Computed values

Task: estimate the GGA-PBEsol result for vacancy-compensated P42/nmc ZrO₂ with 6.25 cation% Sr and 3.12% of the O sites empty (dopants filling adjacent cation layers in sequence, layer normal along c of the polar phase) (relaxed lattice, Zr₃₀Sr₂O₆₂ simulation cell) (remark: not checked against measurements; the tetragonal cell is distorted, and is tetragonal only on average).
Answer: mean optical permittivity 5.40